Calculated properties

Calculations on the reaction aniline → NHPh* + H* (by N-H scission, opening one of the surface's Si-N bonds) on β-phase Si3N4 (0001) facet with areal densities [Si-H] = 6.0 nm⁻² and [NH] = 6.0 nm⁻² (in-plane cell area 1.50 nm², pressure of the gas 10 Pa) with transition-state theory on rev-vdW-DF2//r2SCAN+rVV10 (remark: this method missed its lab check on sticking probabilities; with estimated vibrations) yield a log10 k_fwd (k_fwd in s⁻¹, adsorbed reactant) at 250 °C of -5.9.
With transition-state theory on optB88-vdW//r2SCAN+rVV10, we obtain for the reaction [C2H3O2]* + AlMe3 → Me* + [C2H3O2]AlMe2* (AlMe3 = trimethylaluminium) at a full inhibitor layer of acetic acid (bound by AcOH + OH* → C2H3O2* + H2O; 5.4 per nm²), less one molecule per cell, on amorphous Al2O3 with 7.2×10¹⁴ OH/cm² (in-plane cell area 1.11 nm², pressure of the gas 10 Pa) (remark: not checked against measurements; one patch of a glass that a learned potential made; the reference layer relaxed to a lower form; the slab has a lower form; with estimated vibrations) a log10 k_fwd (k_fwd in s⁻¹, adsorbed reactant) at 250 °C of -5.3.
With transition-state theory on optB88-vdW//r2SCAN+rVV10, we obtain for the reaction O-[C8H11O2Si]* + MoO2Cl2 → O-MoOCl2(O[C8H11O2Si])* at a full inhibitor layer of trimethoxy(phenyl)silane (bound by SiPh(OMe)3 + H* → SiC8H11O2* + CH4O; 2.1 per nm²) on amorphous SiO2 with 4.1×10¹⁴ OH/cm² (in-plane cell area 1.45 nm², pressure of the gas 10 Pa) (remark: not checked against measurements; one patch of a glass that a learned potential made; the slab has a lower form; with estimated vibrations) a log10 k_fwd (k_fwd in s⁻¹, adsorbed reactant) at 400 °C of 3.1.
With transition-state theory on optB88-vdW//r2SCAN+rVV10, we obtain for the reaction SiH3Me → SiH2Me* + H* (SiH3Me = methylsilane) on Si0.5Ge0.5(100)-(2×1), with one Cl on each dimer atom (1.22 nm² cell, gas at 10 Pa) (remark: r2SCAN+rVV10 missed its lab check on sticking probabilities; one random arrangement of the alloy; with estimated vibrations) a log10 k_fwd (k_fwd in s⁻¹, adsorbed reactant) at 250 °C of -5.3.
With transition-state theory on rev-vdW-DF2//r2SCAN+rVV10, we obtain for the reaction Hf(MeCp)2Me(OMe) → Hf(MeCp)2(OMe)* + Me* (Hf(MeCp)2Me(OMe) = methoxo(methyl)bis(methylcyclopentadienyl)hafnium) at a full inhibitor layer of butanal (bound by butanal → C4H7O* + ½ H2; 4.0 per nm²), less one molecule per cell, on W(110) (clean surface) (in-plane cell area 1.48 nm², pressure of the gas 10 Pa) (remark: not checked against measurements; from a constrained structure, not a true saddle; the inhibitors move aside, over an unknown barrier; with estimated vibrations) a log10 k_fwd (k_fwd in s⁻¹, adsorbed reactant) at 250 °C of -18.6.
With transition-state theory on HSE06-D3(BJ)//r2SCAN+rVV10, we obtain for the reaction ethanedithiol → C2H5S2* + H* (by S-H scission; ethanedithiol = 1,2-ethanedithiol) on amorphous HfO2 with 6.7×10¹⁴ OH/cm² (in-plane cell area 1.19 nm², pressure of the gas 10 Pa) (remark: r2SCAN+rVV10 missed its lab check on sticking probabilities; one patch of a glass that a learned potential made; with estimated vibrations) a log10 k_fwd (k_fwd in s⁻¹, adsorbed reactant) at 250 °C of 9.6.
With transition-state theory on rev-vdW-DF2//r2SCAN+rVV10, we obtain for the reaction O-H* + Ru(PhEt)(Et-chd) → O-Ru(Et-chd)(PhEt·H)* (Ru(PhEt)(Et-chd) = (1-ethyl-1,4-cyclohexadiene)(ethylbenzene)ruthenium) on amorphous Ta2O5 with 4.7×10¹⁴ OH/cm² (in-plane cell area 1.27 nm², pressure of the gas 10 Pa) (remark: this method missed its lab check on sticking probabilities; a lower path may exist; one patch of a glass that a learned potential made; the slab has a lower form; with estimated vibrations) a log10 k_fwd (k_fwd in s⁻¹, adsorbed reactant) at 250 °C of 2.5.
Calculations on the reaction [C2H3O2]* + HfCp(OMe)3 → OMe* + [C2H3O2]Hf(C5H5)(OMe)2* (HfCp(OMe)3 = (cyclopentadienyl)trimethoxohafnium) at a full inhibitor layer of acetic acid (bound by AcOH → C2H3O2* + ½ H2; 7.6 per nm²) on bare Ru(0001) (1.57 nm² cell, gas at 10 Pa) with transition-state theory on rev-vdW-DF2//r2SCAN+rVV10 (remark: not checked against measurements; from a constrained structure, not a true saddle; its electronic state is in doubt; with estimated vibrations) yield a log10 k_fwd (k_fwd in s⁻¹, adsorbed reactant) at 250 °C of -42.1.
Calculations on the reaction Ru(dmbd)(CO)3 → Ru(dmbd)(CO)2* + CO* (Ru(dmbd)(CO)3 = tricarbonyl(2,3-dimethylbutadiene)ruthenium) on bare Mo(110) (1.12 nm² cell, gas at 10 Pa) with transition-state theory on optB88-vdW//r2SCAN+rVV10 (remark: r2SCAN+rVV10 missed its lab check on sticking probabilities; a lower path may exist) yield a log10 k_fwd (k_fwd in s⁻¹, adsorbed reactant) at 250 °C of 9.2.
With transition-state theory on ωB97M-V//r2SCAN+rVV10, we obtain for the reaction Si-H* + SiH3(NSi2H6) → Si-NSi2H6* + SiH4 on Si(100)-(2×1):H with one H per dimer atom (in-plane cell area 1.18 nm², pressure of the gas 10 Pa) (remark: r2SCAN+rVV10 missed its lab check on sticking probabilities; the saddle covers only part of the step; with estimated vibrations) a log10 k_fwd (k_fwd in s⁻¹, adsorbed reactant) at 250 °C of -5.7.
With transition-state theory on rev-vdW-DF2//r2SCAN+rVV10, we obtain for the reaction [C5H13O2Si]* + Ru(tmm)(CO)3 → [C5H13O2Si]Ru(tmm)(CO)2* + CO (Ru(tmm)(CO)3 = tricarbonyl(trimethylenemethane)ruthenium) at a full inhibitor layer of trimethoxy(propyl)silane (bound by Si(nPr)(OMe)3 + H* → SiC5H13O2* + CH4O; 2.3 per nm²) on hydroxylated monoclinic ZrO2(-111) with 4.5 bridging OH nm⁻² (in-plane cell area 1.33 nm², pressure of the gas 10 Pa) (remark: not checked against measurements; from a constrained structure, not a true saddle; with estimated vibrations) a log10 k_fwd (k_fwd in s⁻¹, adsorbed reactant) at 250 °C of -31.7.
Calculations on the reaction Hf(NEtMe)4 → Hf(NEtMe)3* + NEtMe* (Hf(NEtMe)4 = tetrakis(ethylmethylamido)hafnium) at a full inhibitor layer of 3-hexyne (bound by hexyne → C6H9* + ½ H2; 2.7 per nm²), less one molecule per cell, on bare Cu(111) (1.48 nm² cell, gas at 10 Pa) with transition-state theory on rev-vdW-DF2//r2SCAN+rVV10 (remark: not checked against measurements; the inhibitors move aside, over an unknown barrier; with estimated vibrations) yield a log10 k_fwd (k_fwd in s⁻¹, adsorbed reactant) at 250 °C of -10.8.
With transition-state theory on rev-vdW-DF2//r2SCAN+rVV10, we obtain for the reaction Zr(NMe2)4 → Zr(NMe2)3* + NMe2* (Zr(NMe2)4 = tetrakis(dimethylamido)zirconium) on Co(0001) (clean surface) (in-plane cell area 0.84 nm², pressure of the gas 10 Pa) (remark: this method missed its lab check on sticking probabilities; crowded by its periodic images) a log10 k_fwd (k_fwd in s⁻¹, adsorbed reactant) at 250 °C of 8.0.
Calculations on the reaction O-[C4H12NSi]* + MoO2Cl2 → O-MoOCl2(O[C4H12NSi])* at a full inhibitor layer of bis(dimethylamino)dimethylsilane (bound by SiMe2(NMe2)2 + H* → SiC4H12N* + C2H7N; 2.0 per nm²), less one molecule per cell, on amorphous TiO2 with 4.1 OH per nm² (1.46 nm² cell, gas at 10 Pa) with transition-state theory on rev-vdW-DF2//r2SCAN+rVV10 (remark: not checked against measurements; one patch of a glass that a learned potential made; with estimated vibrations) yield a log10 k_fwd (k_fwd in s⁻¹, adsorbed reactant) at 400 °C of 4.9.
With transition-state theory on optB88-vdW//r2SCAN+rVV10, we obtain for the reaction [C4H9S]* + Ru(EtCp)2 → EtCp* + [C4H9S]Ru(EtCp) (Ru(EtCp)2 = bis(ethylcyclopentadienyl)ruthenium) at a full inhibitor layer of butanethiol (bound by BuSH + OH* → C4H9S* + H2O; 5.7 per nm²), less one molecule per cell, on wurtzite-structure (B4) CoO(0001) with 5.7 bridging OH per nm², standing in for the native oxide of cobalt (in-plane cell area 1.40 nm², pressure of the gas 10 Pa) (remark: not checked against measurements; from a constrained structure, not a true saddle; its electronic state is in doubt; this method nearly closes the oxide's gap; with estimated vibrations) a log10 k_fwd (k_fwd in s⁻¹, adsorbed reactant) at 250 °C of -46.5.
With transition-state theory on HSE06-D3(BJ)//r2SCAN+rVV10, we obtain for the reaction MoF6 → MoF5* + F* on Cu2O(100) with 5.6 bridging OH per 100 Å² (model for the native oxide on copper) (in-plane cell area 1.43 nm², pressure of the gas 10 Pa) (remark: r2SCAN+rVV10 missed its lab check on sticking probabilities; a spin crossing wasn't calculated; a structure isn't fully relaxed; an electron probably moves on adsorption; its electronic state is in doubt; the adsorbed molecule is an ion; with estimated vibrations) a log10 k_fwd (k_fwd in s⁻¹, adsorbed reactant) at 250 °C of 2.7.
With transition-state theory on optB88-vdW//r2SCAN+rVV10, we obtain for the reaction NH2* + AcOH → OAc* + NH3 (AcOH = acetic acid) on (3 NH2 + 1 NH3) per 4 top Al atoms on AlN(0001) (in-plane cell area 1.00 nm², pressure of the gas 10 Pa) (remark: r2SCAN+rVV10 missed its lab check on sticking probabilities; a lower path may exist; the polar slab has an unscreened field; with estimated vibrations) a log10 k_fwd (k_fwd in s⁻¹, adsorbed reactant) at 250 °C of -15.6.
Calculations on the reaction [C8H10N]* + Ru(EtCp)2 → EtCp* + [C8H10N]Ru(EtCp)* (Ru(EtCp)2 = bis(ethylcyclopentadienyl)ruthenium) at a full inhibitor layer of N,N-dimethylaniline (bound by PhNMe2 → C8H10N* + ½ H2; 2.2 per nm²) on clean TiN(100) (in-plane cell area 1.78 nm², pressure of the gas 10 Pa) with transition-state theory on optB88-vdW//r2SCAN+rVV10 (remark: not checked against measurements; from a constrained structure, not a true saddle; its electronic state is in doubt; with estimated vibrations) yield a log10 k_fwd (k_fwd in s⁻¹, adsorbed reactant) at 250 °C of -52.4.
Calculations on the reaction aniline → C6H6N* + H* (by C-H scission) on clean C54-TiSi2(001) (in-plane cell area 1.57 nm², pressure of the gas 10 Pa) with transition-state theory on optB88-vdW//r2SCAN+rVV10 (remark: r2SCAN+rVV10 missed its lab check on sticking probabilities; includes a rearrangement of the surface; the slab has a lower form; with estimated vibrations) yield a log10 k_fwd (k_fwd in s⁻¹, adsorbed reactant) at 250 °C of 0.6.